Computed values

the aqueous oxidation of the Si-H bond of Si(SiH3)3-H (a cluster model of silicon) by HO2⁻, 3 further explicit waters, etchant at 1 mol/L, multistep oxidation by PBE0-D3(BJ)/SMD//B3LYP-D4 (remark: this method missed its lab check; the change with temperature is unreliable) -> log10 of the Eyring rate per bond in s⁻¹ (80 °C, 1 mol/L of etchant) 0.2
amorphous InGaZnO4 of low density (5.24 g/cm³), O atom (bonded to 1 In, 1 Ga and 1 Zn; 3.02 Å from the defect) at an O vacancy holding one H (charge -1; as H on metal; the missing O was bonded to 1 Ga and 2 Zn; nearest metals Zn at 1.6 Å, Ga at 1.7 Å, Zn at 2.1 Å, Zn at 2.8 Å and Zn at 3.7 Å) by HSE06 on r2SCAN geometries (remark: such values missed their lab check; a learned potential made the glass; it may ionize in a larger cell; metals trap two of the electrons, and in HSE06 such forms are almost never as stable as charge +1) -> quadrupole coupling C_Q of ¹⁷O 5.52 MHz
TiC (Fm-3m), point defect Si_i by PBEsol on r2SCAN geometries (remark: not checked against measurements) -> solution energy (against bulk Si) 5.24 eV
wurtzite GaN, point defect V_Ga, in its lowest form at each charge by DD-r2SCAN (remark: the spin is unsure; not checked against measurements) -> relaxation volume (charge +1, Fermi level at the valence band top) 6.5 Å³, relaxation volume (charge +1, Fermi level at the conduction band bottom) 12.5 Å³, slope of the formation energy with tensile biaxial strain in the (001) plane (charge +1, Fermi level at the valence band top) -148 meV/%, slope of the formation energy with tensile strain under uniaxial stress along [100] (charge +1, Fermi level at the valence band top) -50 meV/%
missing O atom near the interface of amorphous HfO2 with amorphous InGa3Zn2O8, 2.0 Å into the amorphous HfO2 from interface 2, at a site bonded to 3 Hf by TASK (remark: one site in one model; shallow levels aren't counted; a lower structure may be missing) -> stable charge across the gap of amorphous InGa3Zn2O8 2 e
the gas-phase dissociative electron attachment e⁻ + mmp → CH3OCH2C(CH3)2 + O⁻, parent molecule: 1-methoxy-2-methyl-2-propoxyl radical by CCSD(T)//ωB97X-D3(BJ) (remark: not checked against measurements) -> thermochemical threshold energy at 0 K 2.55 eV
amorphous ternary oxide containing indium and gallium in a mole ratio of 1 to 5, O atom (bonded to 2 In and 1 Ga; 2.92 Å from the defect) at an O vacancy (charge 0; the missing O was bonded to 2 In and 2 Ga; nearest metals In at 2.0 Å, In at 2.0 Å, Ga at 2.1 Å, Ga at 2.5 Å and Ga at 3.1 Å) by r2SCAN meta-GGA (remark: not checked against measurements; a learned potential made the glass; with the core hole its sign may differ) -> initial-state O 1s binding-energy shift (relative to its element's mean in the defect-free film) -0.41 eV, initial-state O 1s binding-energy shift (relative to the same atom without the defect) 0.23 eV
diamond-cubic Ge, point defect Re_Ge, charge -1, no free-carrier scattering, 1e20 defects/cm³ by PBEsol (partly with r2SCAN force constants) + T-matrix and Boltzmann transport (remark: the same calculation in r2SCAN missed its lab check on dopants that give free carriers; the host's gap nearly or wholly closes in this functional) -> lattice thermal conductivity at 200 K 44.3 W/(m K), lattice thermal conductivity at 400 K 24.3 W/(m K), lattice thermal conductivity at 600 K 16.6 W/(m K)